First-principles data

- NaSrLaBr₆ in P3, neutral Sr interstitial (Srᵢ), calculated in a cell of 27 atoms: rSCAN net spin moment of the cell 0.000 μB, largest spin moment on one atom 0.121 μB